Simulation summary

Compound, Case, Method, Remark, Lowest segregation energy relative to the same kind of site in bulk TiSi₂ (negative if bound) [eV]
Mo substituting for Si at the (011) twin boundary in C54 TiSi2, "0.88 solute atoms per nm², with a the shortest axis and c the longest", DFT (PBEsol), not checked against measurements, -0.36